Q: What does GGA-PBEsol give for YFe4Cu3O12 (yttrium iron copper oxide) [#204] (spins up-up-down-down)?
A: The density of states within about 0.4 eV of the Fermi energy is 0.641 states/eV per atom and the total energy with respect to the ferromagnetically initialised state is 32.65 meV per Fe atom.